Computed values

When the Br_O defect (next to 1 Te) in gamma-TeO2 (P212121) (1 out of 16) is calculated with TASK, the net magnetic moment of the simulation cell (spin only) is 0.996 μB and the largest on-site spin moment is 0.442 μB. When trigonal Sm2O2S (P-3m1) is calculated with hybrid DFT (HSE06), the largest on-site spin moment is 4.900 μB. We ran SG4 on the (001) surface of NbVMo3 (Cmcm) (8.8 Å film) and found that its work function Φ is 4.44 eV. We ran hybrid DFT (HSE06) on Ni substituting for Pt in TaPtCuZn (F-43m) (1 in 8) and found that its DOS within ~0.4 eV of E_F is 0.270 states/eV per atom.